DFT results

Mn₇F₁₈ (manganese fluoride) in R3̄, No. 148 by r2SCAN+U+rVV10 (remark: the magnetic order is undecided) => maximum local magnetic moment 4.22 μB, μ_0M_s 0.76 T, min(E_non-FM) − EFM -5 meV per magnetic atom
EuThF6 in P-6m2 by r²SCAN => maximum local magnetic moment 6.66 μB, μ_0M_s 0.74 T, spin polarization ratio at the Fermi energy (absolute value) 27 %, min(E_non-FM) − EFM 5 meV per magnetic atom
HgVF₆ (mercury vanadium fluoride) in P1̄, No. 2 by r2SCAN+rVV10 (remark: the magnetic order is undecided) => maximum local magnetic moment 0.76 μB, μ_0M_s 0.00 T, min(E_non-FM) − EFM 0.0 meV per magnetic atom
La2AgIn in Fm-3m by r²SCAN (remark: the magnetic order is undecided) => maximum local magnetic moment 0.09 μB, μ_0M_s 0.04 T, spin polarization ratio at the Fermi energy (absolute value) 45 %, min(E_non-FM) − EFM 4 meV per magnetic atom